Simulation summary

Si2CN4 [Aea2], interstitial Ar; DD-RSH-CAM; distance from the Ar atom to its nearest neighbour, C (charge 0) 2.67 Å; distance from the Ar atom to its nearest neighbour, C (charge -2) 2.81 Å; distance from the Ar atom to its nearest neighbour, C (charge -4) 2.80 Å